r²SCAN run on Sc2ReSi2 [#71] finished: shear modulus = 71 GPa, E-modulus = 184 GPa